Simulation summary

compound  symmetry  functional  result
SrGeF  R-3m  r²SCAN  phonon cut-off frequency ν_max 348 1/cm; highest zone-centre LO frequency 347 1/cm; phonon band center 173 1/cm; Debye temperature ΘD based on the mean phonon frequency ⟨ω⟩ 332 K; maximum phonon gap 0 1/cm; ZPE 32.2 meV per atom
M-type GdTaO4  C2/c  r²SCAN  pressure dependence ∂νi/∂P of the highest-frequency vibration 2.8 cm-1/GPa; mode gamma of the highest-energy phonon 0.54; lowest mode Grüneisen constant from 50 cm-1 upwards 0.2; bulk modulus B 156 GPa